First-principles data

Task: estimate the r²SCAN result for Pb3Zn2Se2Te3 [Cm].
Answer: heat of formation -0.5 eV atom⁻¹

Q: What does WC give for tetragonal gold(III) phosphate [I4̄, tetragonal] (remark: doubtful: it includes the strain energy of another functional's geometry)?
A: The heat of formation is -1.2 eV atom⁻¹.

Task: estimate the TM result for trigonal magnesium cadmium zinc selenide (Mg₃CdZn₂Se₆) [P3m1, trigonal] (remark: doubtful: it includes the strain energy of another functional's geometry).
Answer: heat of formation -0.9 eV atom⁻¹

Task: estimate the HSE result for orthorhombic Mn₂Co₃Al intermetallic [Cmmm, orthorhombic] (remark: doubtful).
Answer: heat of formation -0.2 eV atom⁻¹

Task: estimate the RPA@r2SCAN result for hexagonal YNi₂Al₃ intermetallic [P6/mmm, hexagonal].
Answer: heat of formation -0.6 eV atom⁻¹

Task: estimate the RPA@r2SCAN result for rhombohedral mercuric fluorosilicate [R3̄, rhombohedral] (remark: doubtful: it includes the strain energy of another functional's geometry).
Answer: heat of formation -2.7 eV atom⁻¹

Q: What does OFR2 give for rhombohedral gallium aluminum nitride (Ga₃Al₄N₇) [R3m, rhombohedral] (remark: doubtful: it includes the strain energy of another functional's geometry)?
A: The heat of formation is -1.2 eV atom⁻¹.

Task: estimate the PET-OMat-S (machine-learned potential) result for Ga4NAs2Sb [I-42m].
Answer: heat of formation -0.2 eV atom⁻¹

Q: What does HSE give for tetragonal Si₂CGe [I4̄2d, tetragonal] (remark: doubtful: it includes the strain energy of another functional's geometry)?
A: The heat of formation is 0.1 eV atom⁻¹.

Q: What does RPA@r2SCAN give for Ga3AlN3As [Cm]?
A: The heat of formation is -0.5 eV atom⁻¹.

Q: What does optB86b-vdW give for orthorhombic tungsten hafnium oxide (WHfO₄) [Imm2, orthorhombic] (remark: doubtful: it includes the strain energy of another functional's geometry)?
A: The heat of formation is -2.4 eV atom⁻¹.

Task: estimate the rVV10 result for rhombohedral niobium tungsten carbide (Nb₂WC₂) [R3m, rhombohedral] (remark: doubtful: it includes the strain energy of another functional's geometry).
Answer: heat of formation -0.4 eV atom⁻¹

Task: estimate the vdW-DF-cx result for monoclinic InB₄N₃P₂ [Cm, monoclinic] (remark: doubtful: it includes the strain energy of another functional's geometry).
Answer: heat of formation -0.4 eV atom⁻¹

Q: What does PET-OMat-S (machine-learned potential) give for tetragonal Ca₂AgCd intermetallic [P4/mmm, tetragonal]?
A: The heat of formation is -0.3 eV atom⁻¹.

Task: estimate the SCAN result for WMo2Ta [P4/mmm] (remark: doubtful: it includes the strain energy of another functional's geometry).
Answer: heat of formation -0.1 eV atom⁻¹

Q: What does PET-OMat-S+D3(BJ) (machine-learned potential) give for hexagonal Mg₆SeS₅ [P6̄2m, hexagonal]?
A: The heat of formation is -1.5 eV atom⁻¹.